Simulation summary

1. hexagonal molybdenum mononitride [P6$_{3}$/mmc], (0001)-plane biaxial strain: -1%: GGA-PBEsol cell parameter a 2.801 Å, c-axis lattice parameter 11.35 Å, ρ 9.467 g cm⁻³, nearest-neighbor distance averaged over all atoms 2.137 Å, d$_{min}$(Mo–first shell) 2.121 Å, longest center-to-vertex distance in the Mo coordination polyhedron 2.182 Å; vs observed: unstrained MoN (hexagonal): density = 9.18 g/cm³ (theoretical (full) density)
2. trigonal ordered CGe$_{2.5}$Si$_{2.5}$ [P3m1]: MACE-MPA-0 (machine-learned potential) shear modulus (VRH average) 33.00 GPa, Hill-averaged Young's modulus 87.77 GPa, elastic stiffness coefficient c$_{11}$ 119.5 GPa, elastic stiffness coefficient c$_{12}$ 61.06 GPa, elastic stiffness coefficient c$_{13}$ 62.22 GPa, elastic stiffness coefficient c$_{33}$ 175.4 GPa
3. cubic niobium [Im$\bar{3}$m]: MACE-MPA-0 (machine-learned potential) elastic stiffness coefficient c$_{11}$ 233.3 GPa, elastic stiffness coefficient c$_{12}$ 120.1 GPa, elastic stiffness coefficient c$_{44}$ -16.70 GPa; vs observed: C11 = 245 GPa (bcc), C12 = 134.5 GPa (bcc), C44 = 28.7 GPa (bcc, single crystal, adiabatic)
4. BiAl₃O₆ [R3]: MACE-MPA-0 (machine-learned potential) incompressibility 171 GPa
5. trigonal NbWS$_{3}$Te [P3m1], biaxially strained by +1.6% in the (0001) plane, cell otherwise fixed: PBE+D3(BJ) nearest-neighbor distance averaged over all atoms 2.501 Å, d$_{min}$(Te–first shell) 2.730 Å, longest center-to-vertex distance in the Te coordination polyhedron 2.730 Å
6. rhombohedral TaAsCl [R3m], sheared by +3.6% between the [1$\bar{1}$00] and [0001] axes: PBE+D3(BJ) nearest-neighbor distance averaged over all atoms 2.576 Å, d$_{min}$(Cl–first shell) 2.508 Å, longest center-to-vertex distance in the Cl coordination polyhedron 2.512 Å
7. cubic Ba$_{2}$TiPbO$_{6}$ [Fm$\bar{3}$m]: MACE-MPA-0 (machine-learned potential) incompressibility 131 GPa
8. orthorhombic diiron carbide [Pnnm], (100)-plane biaxial strain: -1.5%: GGA-PBEsol net magnetization 0.97 Bohr magnetons per atom; vs observed: unstrained Fe2C (ε): saturation moment per atom = 1.15 μB
9. zinc-blende SiGe [F-43m]: GGA-PBEsol speed of sound (longitudinal, polycrystalline) 6.308 km/s, polycrystalline shear wave velocity 3.772 km/s, Θ$_{D}$ (elastic) 447.0 K
10. monoclinic GeSiN$_{2}$O [Cm], (001)-plane biaxial strain: -1.5%: GGA-PBEsol cell parameter a 5.552 Å, lattice constant b 8.975 Å, c-axis lattice parameter 5.010 Å, ρ 3.851 g cm⁻³, nearest-neighbor distance averaged over all atoms 1.706 Å, d$_{min}$(Ge–first shell) 1.759 Å
11. V3Mn3Sn2 [Pm], +2% uniaxial strain along [010]: GGA-PBEsol (remark: doubtful) longest center-to-vertex distance in the V coordination polyhedron 3.033 Å, average transverse strain -0.540 %
12. monoclinic zinc metastannate [C2/m]: GGA-PBEsol incompressibility 129 GPa